Sc2SnN (R-3m), (11-20) surface, 6.5 Å film by HSE06 hybrid DFT (remark: doubtful: it includes the strain energy of another functional's geometry) -> E_surf 1.51 J/m^2
Ag-Cu compound AgCu6 (Immm, #71), (110) facet, slab thickness = 8.4 Å by PET-OMAD-S (machine-learned potential) -> E_surf 1.47 J/m^2
Cr-Co compound CrCo (Pmma, #51), (001) facet, slab thickness = 17.2 Å by MACE-MPA-0 (machine-learned potential) -> E_surf 2.63 J/m^2
Zr5TiZn6 (Cmmm), (010) surface, 6.9 Å film by HSE06 hybrid DFT (remark: doubtful: it includes the strain energy of another functional's geometry) -> E_surf 1.86 J/m^2
Sc5Si3 (I4/mcm), (101) surface, 7.1 Å film by MACE-MPA-0 (machine-learned potential) -> E_surf 1.26 J/m^2
zirconium molybdenum nitride (ZrMoN2) (Pnma, #62), (010) facet, slab thickness = 6.1 Å by DFT-LDA (remark: doubtful: it includes the strain energy of another functional's geometry) -> E_surf 2.77 J/m^2
Ga4NP2Sb (P3m1, #156), (11-20) facet, slab thickness = 5.7 Å by MACE-MPA-0 (machine-learned potential) -> E_surf 0.33 J/m^2
Ir-Rh compound IrRh4 (R-3m, #166), (10-11) facet, slab thickness = 4.6 Å by HSE06 hybrid DFT (remark: doubtful: it includes the strain energy of another functional's geometry) -> E_surf 2.69 J/m^2
scandium indium sulfide (ScIn3S6) (P21/m, #11), (010) facet, slab thickness = 5.7 Å by PET-OMat-S (machine-learned potential) -> E_surf 0.32 J/m^2
HfNiSi3 (Cmmm), (100) surface, 3.9 Å film by r2SCAN meta-GGA -> E_surf 1.53 J/m^2
strontium calcium mercury phosphide (SrCaHgP2) (Cmc21, #36), (100) facet, slab thickness = 8.5 Å by MACE-MPA-0 (machine-learned potential) -> E_surf 0.83 J/m^2
La-Ni-Sn compound La6NiSn2 (Fm-3m, #225), (111) facet, slab thickness = 17.6 Å by SG4 (remark: doubtful: it includes the strain energy of another functional's geometry) -> E_surf 0.73 J/m^2